## wurtzite GaN, point defect Cl_N, defect charge +2, point group C3v
r²SCAN results
average distance between the defect Cl and its 4 neighbouring Ga atoms in a supercell of 72 lattice sites sampled at a single k-point: 2.364 Å
net μ_spin: 0 μ_B